SrCaCr2O4 [I4/mmm] by GGA-PBE (remark: not the ground state) → formation energy from the elements -2.11 eV per atom
Al3Ga2NAs4 [I-4m2] by LDA (remark: doubtful: it includes the strain energy of another functional's geometry) → formation energy from the elements -0.50 eV per atom